First-principles data

amorphous WO3 with 4.1 OH per nm² (a model of tungsten's native oxide) versus methylated amorphous SiO2 (a model of SiOCH), with 2.8 Si-CH3 and 1.4 OH per nm², initial uptake of bis(ethylcyclopentadienyl)ruthenium after the inhibitor (dimethylamino)trimethylsilane (100 Pa; a full layer wherever it stays), 10 Pa precursor partial pressure by transition-state theory on HSE06-D3(BJ)//r²SCAN+rVV10 (no better than guessing on published processes) (remark: r2SCAN+rVV10 missed its lab check on sticking probabilities; first steps on ideal surfaces, not a film's selectivity; one patch of a glass that a learned potential made; the slab may have a lower form; this approach missed its lab check on selectivity; uptake on oxidised W is rough) -> log₁₀ of the uptake-rate ratio of oxidized W to SiOCH at 150 °C -15.5, log₁₀ of the uptake-rate ratio of oxidized W to SiOCH at 250 °C -13.4, log₁₀ of the uptake-rate ratio of oxidized W to SiOCH at 350 °C -11.5